DFT results

| formula | space group | method | result |
|---|---|---|---|
| tetragonal Sr2Rh4InGa3 | P-4m2 | r2SCAN | C11 146 GPa; C12 67.0 GPa; C13 86.4 GPa; C33 139 GPa; C44 30.4 GPa; C66 36.0 GPa |
| orthorhombic YRhC2 | Amm2 | r2SCAN | C11 193 GPa; C12 75.1 GPa; C13 71.7 GPa; C22 359 GPa; C23 213 GPa; C33 310 GPa |
| monoclinic Ag3In2(AsO4)3 | C2/c | r2SCAN | C11 131 GPa; C12 53.7 GPa; C13 77.9 GPa; C22 132 GPa; C23 69.3 GPa; C33 169 GPa |
| orthorhombic ScZrGa2 | Amm2 | r2SCAN | C44 57.4 GPa; C55 49.0 GPa; C66 115 GPa |
| orthorhombic Sc7Zr2 | Cmcm | r2SCAN | C44 37.7 GPa; C55 37.9 GPa; C66 36.0 GPa |
| Hf3ZrO8 | P-1 | r2SCAN | C45 10.6 GPa; C46 -0.7 GPa; C56 0.8 GPa |
| monoclinic ScHf2TiN4 | P2/m | r2SCAN | C46 19.8 GPa |
| monoclinic VPO4·2H2O | P2_1/c | r²SCAN+U | C44 26.4 GPa; C55 28.3 GPa; C66 45.0 GPa; C15 11.7 GPa; C25 4.2 GPa; C35 10.6 GPa |